Computed values

Within r2SCAN, B1 Cl1 K4 N2 (P-1) is found to have a mass per unit volume of 2.07 g/cc, a decomposition energy ΔE_d (compound minus competing phases) of 50 meV atom⁻¹ and an E_coh per atom of 3.49 eV/atom.

Ca1 Fe1 O2 (I41/amd) was studied in r2SCAN+U, where its mass per unit volume equals 4.43 g/cc and its decomposition energy ΔE_d (compound minus competing phases) equals 25 meV atom⁻¹.

Ca3YAlSb4 (Pnma) (no spin) was studied in r2SCAN, where its mass per unit volume equals 4.40 g/cc and its E_coh per atom equals 3.74 eV/atom.

Ca3LaMnBi5 (Amm2) was studied in r2SCAN, where its mass per unit volume equals 7.00 g/cc, its decomposition energy ΔE_d (compound minus competing phases) equals 63 meV atom⁻¹, its E_coh per atom equals 3.26 eV/atom and its N(E_F) equals 0.34 per eV per atom.